Calculated properties

According to GGA-PBE, a (110)-oriented surface of D022 HfAl3 has a work function φ of 4.11 eV.
At the GGA-PBE level, a (0001)-oriented surface of Nb3Se2S4 (P-6m2) shows a work function φ of 6.10 eV.
According to GGA-PBE, the (0001) surface of Sr2Ir (P-3m1) has a work function φ of 2.17 eV.
According to r²SCAN, the (001) surface of LaLu7Ir8 (P4/mmm) has a work function φ of 1.90 eV.
According to r²SCAN, the (10-1) surface of RaBaPt2P2 (P21) has a work function φ of 1.81 eV.
According to r²SCAN, the (201) surface of Mg3PdPt4 (Pbam) has a work function φ of 4.51 eV.
At the GGA-PBE level, the (001) surface of CsCaAl4Ge4 (P4/mmm) shows a work function φ of 1.27 eV.
According to r2SCAN+rVV10, a (0001)-oriented surface of RbCu2Si (P63/mmc) has a work function φ of 1.79 eV.
According to r²SCAN, a (100)-oriented surface of RhCuGa2 (Cmme) has a work function φ of 4.53 eV.
At the GGA-PBE level, a (111)-oriented surface of RhHg2 (P4/mmm) shows a work function φ of 4.44 eV.
According to GGA-PBE, a (211)-oriented surface of BaHg (Pm-3m) has a work function φ of 2.53 eV.
According to r²SCAN, a (112)-oriented surface of NiPtGe (Pnma) (ISPIN = 1) has a work function φ of 4.99 eV.
At the r²SCAN level, a (001)-oriented surface of CaRh2Ge2 (I4/mmm) (alternative slab cut) shows a work function φ of 2.23 eV.
According to GGA-PBE, the (001) surface of La2AlGe (Pmmn) has a work function φ of 2.21 eV.
At the GGA-PBE level, a (001)-oriented surface of Hg5In2Te8 (P-4m2) shows a work function φ of 5.11 eV.
According to r2SCAN+rVV10, the (10-14) surface of CsZrTe2 (R-3m) has a work function φ of 2.65 eV.
At the GGA-PBE level, a (001)-oriented surface of YTiSi (P4/nmm) shows a work function φ of 2.85 eV.
At the r2SCAN+rVV10 level, the (001) surface of Hf3VGeBi (P4/nmm) shows a work function φ of 4.54 eV.
At the r²SCAN level, a (010)-oriented surface of PrNiH2 (Cmcm) shows a work function φ of 2.75 eV.
According to r²SCAN, a (103)-oriented surface of tetragonal WSi2 (I4/mmm) has a work function φ of 4.55 eV. As measured, WSi2 (I4/mmm) has a work function of 4.7 eV (300 K).
At the r²SCAN level, the (103) surface of NaNi2Si2 (I4/mmm) (no spin) shows a work function φ of 4.03 eV.
According to r²SCAN, a (001)-oriented surface of PaSi (Cmcm) has a work function φ of 3.20 eV.
At the r²SCAN level, a (0001)-oriented surface of Cs2Pt3CdTl4 (P63/mmc) shows a work function φ of 1.22 eV.
At the r2SCAN+rVV10 level, the (110) surface of fluorite-type PtSn2 (Fm-3m) shows a work function φ of 4.57 eV.
At the r²SCAN level, a (332)-oriented surface of ZnGa8As9 (I-4m2) shows a work function φ of 5.43 eV.
At the r2SCAN+rVV10 level, the (110) surface of La2OsZn (Fm-3m) shows a work function φ of 2.84 eV.
At the r2SCAN+rVV10 level, the (010) surface of LaPt (Cmcm) shows a work function φ of 2.59 eV.
According to r2SCAN+rVV10, a (10-12)-oriented surface of RaPtCu (P63/mmc) has a work function φ of 2.99 eV.
At the GGA-PBE level, a (0001)-oriented surface of SrNb2CN2 (P-3m1) shows a work function φ of 2.86 eV.
At the GGA-PBE level, a (110)-oriented surface of YPt (Pm-3m) shows a work function φ of 3.23 eV.
At the r²SCAN level, a (211)-oriented surface of CsCl-type OsAl shows a work function φ of 4.99 eV.
According to r²SCAN, a (010)-oriented surface of ScGe (Cmcm) has a work function φ of 2.78 eV.